Q: What does GGA-PBEsol give for CaF2-type NiSi2 (uniaxial strain ε = +3.6% along [001])?
A: The density of states within about 0.2 eV of the Fermi level is 0.295 states/eV per atom, the mean Fermi velocity is 6.638 10⁵ m/s, the energy relative to the unstrained cell is 4.435 meV/atom and the uniaxial stress, positive in tension is 3.217 GPa.

Q: What does GGA-PBEsol give for kappa-Fe3AlC (remark: doubtful)?
A: The density of states within about 0.2 eV of the Fermi level is 1.146 states/eV per atom, the spin polarisation near the Fermi level is -42.69 % and the largest spin moment on one atom is 0.494 μB.

Q: What does GGA-PBE give for tetragonal Mo5RuAl2 in P-4m2 (remark: doubtful)?
A: The density of states within about 0.2 eV of the Fermi level is 0.590 states/eV per atom.

Q: What does GGA-PBEsol give for cubic Li2PdIn in F-43m (using the Li2PdAl cell parameters) (remark: doubtful)?
A: The density of states within about 0.2 eV of the Fermi level is 0.332 states/eV per atom and the mean Fermi velocity is 9.515 10⁵ m/s.

Task: estimate the SCAN result for orthorhombic ordered TaNbCTe0.5S0.5 in Pmm2 (uniaxial strain ε = +3% along [010]).
Answer: density of states within about 0.2 eV of the Fermi level 0.252 states/eV per atom

Q: What does GGA-PBE give for Sr2TiNbO6 in P4/mmm (-3% biaxial strain in the (001) plane)?
A: The density of states within about 0.2 eV of the Fermi level is 0.193 states/eV per atom, the energy relative to the unstrained cell is 30.37 meV/atom and the mean in-plane stress, positive in tension is -13.14 GPa.

Task: estimate the GGA-PBEsol result for an isolated sheet of NbSe2 (uniaxial strain εyy = -1.2%, y in-plane and ⊥ shortest lattice vector).
Answer: density of states within about 0.2 eV of the Fermi level 0.864 states/eV per atom, energy relative to the unstrained cell 1.353 meV/atom and uniaxial stress, positive in tension -0.962 N/m

Q: What does r²SCAN give for hexagonal close-packed Re?
A: The density of states within about 0.2 eV of the Fermi level is 0.802 states/eV per atom, the mean Fermi velocity is 5.713 10⁵ m/s and the melting point is 2777 K.
Measurements on it find a melting point of 3180 °C (approximate).

Q: What does PBE+U give for tetragonal Cu2MnSnO4 in I-42m (remark: doubtful)?
A: The density of states within about 0.2 eV of the Fermi level is 0.159 states/eV per atom and the spin polarisation near the Fermi level is 62.06 %.

Task: estimate the GGA-PBEsol result for tetragonal Pb2NbSnO6 in P4mm.
Answer: density of states within about 0.2 eV of the Fermi level 0.174 states/eV per atom

Q: What does GGA-PBE give for orthorhombic MnPtTe2 in Imm2 (+2.4% equibiaxial strain in (001))?
A: The density of states within about 0.2 eV of the Fermi level is 0.593 states/eV per atom, the spin polarisation near the Fermi level is -13.02 % and the largest spin moment on one atom is 3.879 μB.

Task: estimate the GGA-PBE result for orthorhombic WTi3Si4 in Pmm2.
Answer: density of states within about 0.2 eV of the Fermi level 0.508 states/eV per atom